Simulation summary

With RPBE//rev-vdW-DF2, we obtain for the surface reaction Al(N(CH₃)₂)F₂(ads) → Al(N(CH₃)₂)F(ads) + F(ads) on aluminum-terminated Ni₂Al₃(101̄1) (remark: this method puts whole depositions too far uphill) a reaction energy relative to isolated adsorbed species, without coadsorbate interactions of 0.28 eV.
With rev-vdW-DF2, we obtain for the reaction Al(CH3)2Cl2* + Cu* → Al(CH3)Cl2* + Cu(CH3)* on Al/Cu-terminated θ-CuAl2(101) (remark: this method puts whole depositions too far uphill) a reaction energy relative to isolated adsorbed species, without coadsorbate interactions of -0.12 eV.
Calculations on *CCO → *C2 + *O over Ir(100) with RPBE//rev-vdW-DF2 (remark: not checked against measurements) yield a reaction energy relative to isolated adsorbed species, without coadsorbate interactions of 1.27 eV.
With rev-vdW-DF2, we obtain for decomposition of adsorbed SiClN(CH₃)₂ to adsorbed N(CH₃)₂ and adsorbed SiCl on Co/Si-terminated CoSi₂(110) (remark: not checked against measurements) a reaction energy relative to isolated adsorbed species, without coadsorbate interactions of -0.63 eV.
Calculations on the reaction Al-O + H2 → Al-H + H-O of one molecule with one Al-O bond in a-Al₃O₃N (one site selected as typical, initial bond length 1.79 Å, attacked Al linked to 2 O and 2 N, leaving-group O to 3 Al at 119° and 139° to the bond being broken) with rev-vdW-DF2 on r2SCAN+rVV10 geometries (remark: the same calculation in r2SCAN+rVV10 missed its lab check on reaction energies; a learned potential made the glass; other bonds change too; the search is unsure in glasses with a metal; the attacked bond doesn't fully break) yield a ΔrE relative to the infinitely separated molecule and glass, negative if exoergic of 2.18 eV.
Calculations on cleavage of Al(C₂H₅)I₂* into Al(C₂H₅)I* + I* on a D0₂₃ ZrAl₃(110) slab terminated by Al with RPBE//rev-vdW-DF2 (remark: this method puts whole depositions too far uphill) yield a reaction energy relative to isolated adsorbed species, without coadsorbate interactions of -0.38 eV.
Calculations on the surface reaction SiF(CH₃)₂_ads → SiFCH₃_ads + CH₃_ads over Pt(111) with rev-vdW-DF2 (remark: not checked against measurements) yield a reaction energy relative to isolated adsorbed species, without coadsorbate interactions of -0.55 eV.
Calculations on *ZnCl₂ → *ZnCl + *Cl over W(110) with rev-vdW-DF2 (remark: this method puts whole depositions too far uphill) yield a reaction energy relative to isolated adsorbed species, without coadsorbate interactions of -0.85 eV.